Computed values

[HSE06 (relaxed in HSE06)] substitutional Cl at the O site in low-density amorphous InGaZnO4 (ρ = 5.53 g/cm³), O site with bonds to Ga (1.81, 1.90 Å) and In (2.14 Å) before defect formation, ε_F at the CBM, μ = ½E(Cl2) and ½E(O2) (remark: a learned potential made the glass; not checked against measurements; one site in one model; the ion has left its site, so it's more like an interstitial near a neutral vacancy): formation energy (charge -1) = 2.49 eV